{"formula": "Na2CdSe2", "sg": "Ibam", "xc": "r2SCAN+rVV10", "signed distance to the hull of all other phases (positive above) [meV per atom]": 38}
{"formula": "KBr₂Cl", "sg": "#11", "xc": "r2SCAN+rVV10", "signed distance to the hull of all other phases (positive above) [meV per atom]": 22}
{"formula": "NaPdTl₂", "sg": "#123", "xc": "r2SCAN", "signed distance to the hull of all other phases (positive above) [meV per atom]": 10, "density of states at the Fermi level [per eV per atom]": 0.35}
{"formula": "ZnSe₆", "sg": "#5", "xc": "r2SCAN+rVV10", "signed distance to the hull of all other phases (positive above) [meV per atom]": 81}
{"formula": "RbTlO(CO₃)", "sg": "#6", "xc": "r2SCAN", "signed distance to the hull of all other phases (positive above) [meV per atom]": 36}
{"formula": "CaAg₁₀P₂", "sg": "#139", "xc": "r2SCAN", "signed distance to the hull of all other phases (positive above) [meV per atom]": 41, "density of states at the Fermi level [per eV per atom]": 0.27}
{"formula": "Na₂LiPS₄", "sg": "#121", "xc": "r2SCAN+rVV10", "signed distance to the hull of all other phases (positive above) [meV per atom]": 16}
{"formula": "La₂NI₂Br", "sg": "#72", "xc": "r2SCAN", "signed distance to the hull of all other phases (positive above) [meV per atom]": 8}
{"formula": "ScHfSb", "sg": "#129", "xc": "r2SCAN", "signed distance to the hull of all other phases (positive above) [meV per atom]": 18, "density of states at the Fermi level [per eV per atom]": 0.82}
{"formula": "half-Heusler MgPtSb", "xc": "r2SCAN", "signed distance to the hull of all other phases (positive above) [meV per atom]": -101, "density of states at the Fermi level [per eV per atom]": 0.40}
{"formula": "ZrTi₃As₂", "sg": "#139", "xc": "r2SCAN", "signed distance to the hull of all other phases (positive above) [meV per atom]": 24, "density of states at the Fermi level [per eV per atom]": 0.54}
{"formula": "LiBe₃GaS₅", "sg": "#1", "xc": "r2SCAN", "signed distance to the hull of all other phases (positive above) [meV per atom]": 35}
{"formula": "AuInS₂", "sg": "#166", "xc": "r2SCAN+rVV10", "signed distance to the hull of all other phases (positive above) [meV per atom]": -5}
{"formula": "Zr₂PI₂", "sg": "#164", "xc": "r2SCAN+rVV10", "signed distance to the hull of all other phases (positive above) [meV per atom]": -49, "density of states at the Fermi level [per eV per atom]": 0.23}
{"formula": "PbMgSe2", "sg": "Pmmn", "xc": "rev-vdW-DF2", "signed distance to the hull of all other phases (positive above) [meV per atom]": 49}
{"formula": "BaMgSbH", "sg": "#129", "xc": "r2SCAN", "signed distance to the hull of all other phases (positive above) [meV per atom]": 22}
{"formula": "Cs2MgH4", "sg": "C2/m", "xc": "r2SCAN+rVV10", "signed distance to the hull of all other phases (positive above) [meV per atom]": 33}
{"formula": "Cs₄Cd₃", "sg": "#176", "xc": "r2SCAN", "signed distance to the hull of all other phases (positive above) [meV per atom]": 24, "density of states at the Fermi level [per eV per atom]": 0.77}
{"formula": "Na₃NbO₄", "sg": "#31", "xc": "r2SCAN", "signed distance to the hull of all other phases (positive above) [meV per atom]": 45}
{"formula": "Ti₅Rh₉", "sg": "#2", "xc": "r2SCAN", "signed distance to the hull of all other phases (positive above) [meV per atom]": 40, "density of states at the Fermi level [per eV per atom]": 0.51}
{"formula": "MoZnAl2", "sg": "I4/mmm", "xc": "r2SCAN", "signed distance to the hull of all other phases (positive above) [meV per atom]": 52, "density of states at the Fermi level [per eV per atom]": 0.32}
{"formula": "NaLuSi", "sg": "#216", "xc": "r2SCAN", "signed distance to the hull of all other phases (positive above) [meV per atom]": 336}
{"formula": "BiSbAs", "sg": "#156", "xc": "r2SCAN+rVV10", "signed distance to the hull of all other phases (positive above) [meV per atom]": 16}
{"formula": "TiTa₆W", "sg": "#160", "xc": "r2SCAN+rVV10", "signed distance to the hull of all other phases (positive above) [meV per atom]": 42, "density of states at the Fermi level [per eV per atom]": 1.16}